According to r²SCAN with the gap of HSE06, with independent particles, In₂V₂O₇ (C2/m) (gap: HSE06, wavelength: 219, period: 113, width: 34, height: 170) has a n_film(219 nm) of 2.58 and an Im(ñ) of the film at 219 nm of 0.64.